Simulation summary

crystal	symmetry	system	theory	result
Mg3La3Pd2In	P-62m	-	DFT (PBEsol)	elastic constant C33 98.13 GPa; elastic constant C44 34.11 GPa; Poisson's ratio (Hill average) 0.316; longitudinal speed of sound in a polycrystal 3.859 km/s; transverse speed of sound in a polycrystal 2.002 km/s; elastic Debye temperature 230.3 K
Ti4AgIn3	I4/mmm	neutral Ag vacancy, 32-atom cell	r²SCAN+SOC	density of states within about 0.4 eV of the Fermi level 0.989 states/eV per atom